DFT results

Crystal; Space group; System; Theory; Calculated band gap [eV]
orthorhombic TiSiO₄; Cmmm; (010) biaxial strain, ε_∥ = +1.6%, ε_⊥ = 0; HSE06 hybrid DFT; 2.60